Computed values

Sc3ZrN3 [I-43m]
functional: r2SCAN
distance between the nearest scandium and nitrogen atoms: 2.19 Å
distance between the nearest zirconium and nitrogen atoms: 2.19 Å

Ca2Ni6SiP [R-3m]
functional: r2SCAN
distance between the nearest nickel and phosphorus atoms: 2.16 Å
distance between the nearest nickel and silicon atoms: 2.27 Å
distance between the nearest calcium and nickel atoms: 2.94 Å

CeMnO₆Sr₂ [P2₁/c, No. 14]
functional: r2SCAN+U
distance between the nearest manganese and oxygen atoms: 1.92 Å
distance between the nearest cerium and oxygen atoms: 2.21 Å
distance between the nearest strontium and oxygen atoms: 2.56 Å

Cs₃GaO₃ [C2/m, No. 12]
functional: r2SCAN
distance between the nearest gallium and oxygen atoms: 1.85 Å
distance between the nearest cesium and oxygen atoms: 2.92 Å

Li2CaThCl8 [P-1]
functional: r2SCAN+rVV10
distance between the nearest lithium and chlorine atoms: 2.32 Å
distance between the nearest thorium and chlorine atoms: 2.65 Å
distance between the nearest calcium and chlorine atoms: 2.67 Å

Ra2NiSb2 [C2/m]
functional: r2SCAN+rVV10
distance between the nearest nickel and antimony atoms: 2.49 Å
distance between the nearest radium and antimony atoms: 3.58 Å

Ag₂GdYb [Fm3̄m, No. 225]
functional: r2SCAN
distance between the nearest gadolinium and silver atoms: 3.15 Å
distance between the nearest ytterbium and silver atoms: 3.15 Å

Cl₅ScTl₂ [Cmcm, No. 63]
functional: r2SCAN+rVV10
distance between the nearest scandium and chlorine atoms: 2.42 Å
distance between the nearest thallium and chlorine atoms: 2.99 Å

B₉Cs₄S₉ [P1̄, No. 2]
functional: r2SCAN
B–B nearest-neighbor distance: 1.76 Å
distance between the nearest boron and sulfur atoms: 1.76 Å
distance between the nearest cesium and sulfur atoms: 3.47 Å

Al₂Ga₂Zn₅ [Imma, No. 74]
functional: r2SCAN
distance between the nearest zinc and gallium atoms: 2.56 Å
Zn–Zn nearest-neighbor distance: 2.60 Å
distance between the nearest zinc and aluminum atoms: 2.64 Å

Sr8Bi5As [I-4]
functional: r2SCAN+rVV10
distance between the nearest strontium and arsenic atoms: 3.20 Å
distance between the nearest strontium and bismuth atoms: 3.34 Å

C₂Zr₃ [C2/m, No. 12]
functional: r2SCAN
distance between the nearest zirconium and carbon atoms: 2.28 Å

CsHRb₂Te [P4/mmm, No. 123]
functional: r2SCAN+rVV10
distance between the nearest rubidium and hydrogen atoms: 2.81 Å
distance between the nearest cesium and hydrogen atoms: 2.87 Å
distance between the nearest cesium and tellurium atoms: 3.97 Å

ZrTaSe4 [P2/m]
functional: r2SCAN+rVV10
distance between the nearest tantalum and selenium atoms: 2.60 Å
distance between the nearest zirconium and selenium atoms: 2.67 Å

Cu₃Mg₂Pt₄ [C2/m, No. 12]
functional: r2SCAN
Cu–Cu nearest-neighbor distance: 2.52 Å
distance between the nearest platinum and copper atoms: 2.64 Å
distance between the nearest magnesium and platinum atoms: 2.69 Å

B₆Ba₂CaO₁₂ [R3̄, No. 148]
functional: r2SCAN
distance between the nearest boron and oxygen atoms: 1.32 Å
distance between the nearest calcium and oxygen atoms: 2.35 Å
distance between the nearest barium and oxygen atoms: 2.79 Å

ClCu₆IrO₈ [Fm3̄m, No. 225]
functional: r2SCAN
distance between the nearest copper and oxygen atoms: 1.91 Å
distance between the nearest iridium and oxygen atoms: 2.12 Å
distance between the nearest copper and chlorine atoms: 3.20 Å

BiSc2OsO8 [Cmmm]
functional: r2SCAN
distance between the nearest osmium and oxygen atoms: 1.89 Å
distance between the nearest scandium and oxygen atoms: 2.04 Å
distance between the nearest bismuth and oxygen atoms: 2.12 Å

Ba2OsO5 [Pnma]
functional: r2SCAN
distance between the nearest osmium and oxygen atoms: 1.85 Å
distance between the nearest barium and oxygen atoms: 2.69 Å

Ba₆FIn₂O [Fm3̄m, No. 225]
functional: r2SCAN+rVV10
distance between the nearest barium and oxygen atoms: 2.68 Å
distance between the nearest barium and fluorine atoms: 2.82 Å
distance between the nearest barium and indium atoms: 3.89 Å

Ca₂CuF₆ [P4₂/mnm, No. 136]
functional: r2SCAN
distance between the nearest copper and fluorine atoms: 1.93 Å
distance between the nearest calcium and fluorine atoms: 2.19 Å

Au₄Ga₇Mg₃ [C2/m, No. 12]
functional: r2SCAN
distance between the nearest gold and gallium atoms: 2.50 Å
Ga–Ga nearest-neighbor distance: 2.76 Å
distance between the nearest magnesium and gold atoms: 2.87 Å

Pb₂Rh [I4/mcm, No. 140]
functional: r2SCAN
distance between the nearest rhodium and lead atoms: 2.91 Å

YFe6Zn6 [Immm]
functional: r2SCAN
Fe–Fe nearest-neighbor distance: 2.47 Å
distance between the nearest iron and zinc atoms: 2.53 Å
Zn–Zn nearest-neighbor distance: 2.57 Å
distance between the nearest yttrium and zinc atoms: 3.00 Å

Cu2InRuO6 [C2/c]
functional: r2SCAN+U
distance between the nearest ruthenium and oxygen atoms: 1.85 Å
distance between the nearest copper and oxygen atoms: 1.87 Å
distance between the nearest indium and oxygen atoms: 2.13 Å

CsIrO₆Po [Imma, No. 74]
functional: r2SCAN
distance between the nearest iridium and oxygen atoms: 1.90 Å
distance between the nearest polonium and oxygen atoms: 2.09 Å
distance between the nearest cesium and oxygen atoms: 3.18 Å

As₁₁Li₃ [Cm, No. 8]
functional: r2SCAN
As–As nearest-neighbor distance: 2.41 Å
distance between the nearest lithium and arsenic atoms: 2.59 Å

Cu₄Ge₃SiSr₂ [P4̄m2, No. 115]
functional: r2SCAN
distance between the nearest copper and germanium atoms: 2.46 Å
distance between the nearest copper and silicon atoms: 2.46 Å
distance between the nearest strontium and germanium atoms: 3.23 Å

F₁₁Mo₂Y [Ibam, No. 72]
functional: r2SCAN+U
distance between the nearest molybdenum and fluorine atoms: 1.99 Å
distance between the nearest yttrium and fluorine atoms: 2.26 Å

Ba₃Cu₂In₉ [Immm, No. 71]
functional: r2SCAN
distance between the nearest copper and indium atoms: 2.71 Å
In–In nearest-neighbor distance: 2.96 Å
distance between the nearest barium and indium atoms: 3.56 Å

GeMg₄Si [P4/mmm, No. 123]
functional: r2SCAN
distance between the nearest magnesium and germanium atoms: 2.75 Å
distance between the nearest magnesium and silicon atoms: 2.75 Å

BeRbScSe₃ [P2₁/m, No. 11]
functional: r2SCAN+rVV10
distance between the nearest beryllium and selenium atoms: 2.20 Å
distance between the nearest scandium and selenium atoms: 2.65 Å
distance between the nearest rubidium and selenium atoms: 3.38 Å